Simulation summary

[B3LYP-D4/C-PCM with no outer waters] aqueous-phase [Cu(C2O4)(H2O)]−, distorted T-shaped, singlet, ligand bound by 2 carboxyl O; ligand, in any protonation state: oxalate: shortest bond length from Cu to the ligand's carboxyl O = 1.970 Å, longest bond length from Cu to the ligand's carboxyl O = 2.195 Å, bond length from Cu to water = 1.962 Å
[transition-state theory on HSE06-D3(BJ)//r2SCAN+rVV10] a-Al2O3 (7.2 OH/nm²), reaction O-H* + MoOCl4 → O-MoOCl3* + HCl at a full inhibitor layer of aniline (bound by aniline + OH* → C6H6N* + H2O; 4.5 per nm²), 1.11 nm² supercell, gas pressure 10 Pa (remark: not checked against measurements; from a constrained structure, not a true saddle; one patch of a glass that a learned potential made; the slab has a lower form; with estimated vibrations): log10 of the reaction probability per collision (400 °C) = -21.2
[RPBE on r2SCAN geometries] Mo2N in #141, interstitial Au atom (remark: not checked against measurements; the host's order may not be its lowest; the perfect host can distort, which makes this less sure; the ideal crystal is unstable in this method; a lower, rearranged form of the interstitial may be missing): solution energy (against bulk Au) = 5.33 eV
[RPBE//r2SCAN+rVV10] chlorinated monoclinic HfO2(-111) surface at a Cl coverage of 9.2 nm⁻², reaction Hf(CH3)2* + 2 Cl* → Hf vacancy + HfCl2(CH3)2(g) at a top Hf atom (originally bonded to 4 O and 3 Cl), 1.31 nm² surface cell (remark: not checked against measurements; includes the strain of a crowded layer; may include a rearrangement of the surface): desorption energy of the etch product = -0.37 eV
[DFT-r2SCAN] Al0.75Sc0.25N (wurtzite), Y content 16.7% of cation sites, (0001) film, 0% biaxial strain, one Al28Sc12Y8N48 SQS, single-domain (remark: the same calculation in r2SCAN+rVV10 missed its lab check): piezoelectric constant d33,f of a clamped film (along its normal) = 12.55 pm/V
[rev-vdW-DF2] CHCHC adsorbate on the silicon-terminated (111) face of TiSi2 in the C54 structure: net Bader charge on the adsorbate = -2.57 e, work function change on adsorption (one adsorbate per 1.36 nm²) = -0.15 eV, highest harmonic wavenumber of the adsorbate = 3022 cm-1
[RPBE on rescaled r2SCAN geometries] NbAs in #109, isolated 1.77 nm thick (001) slab, asymmetric slab of 12 atomic layers, ordered F adlayer (8.3 atoms/nm²) on the Nb-terminated top surface, 300 K, transport along the higher-conductivity in-plane <100> direction (remark: not checked against measurements): ballistic conductance per width = 7.67 G₀/nm, ballistic conductance per cross-sectional area = 0.334 ×10¹⁵ S/m², ratio to the bulk's ballistic conductance per area = 6.23, ratio to the bulk's conductivity (at the same constant relaxation time) = 5.01, ratio to the clean film's ballistic conductance (along the same crystal direction) = 1.29
[r2SCAN+rVV10//rev-vdW-DF2] P/RhAl(110) adlayer system with atomic P on the mixed Al/Rh termination, surface cell area 1.01 nm² (remark: not checked against measurements): mean formation energy per adsorbate (1.0 per nm², against PH3(g) and H2(g)) = -0.96 eV, mean formation energy per adsorbate (4.0 per nm², against PH3(g) and H2(g)) = -0.97 eV, mean formation energy per adsorbate (5.9 per nm², against PH3(g) and H2(g)) = -0.87 eV, mean formation energy per adsorbate (7.9 per nm², against PH3(g) and H2(g)) = -0.86 eV, mean formation energy per adsorbate (9.9 per nm², against PH3(g) and H2(g)) = -0.76 eV, mean formation energy per adsorbate (11.9 per nm², against PH3(g) and H2(g)) = -0.72 eV